At the MEAM (force field) level, Co$_{3}$NiMn$_{4}$ (space group #229) shows a V/N of 11.4 Å³ per atom.
According to BEEF-vdW, CdHg$_{4}$S$_{5}$ (space group #82) has a V/N of 27.6 Å³ per atom.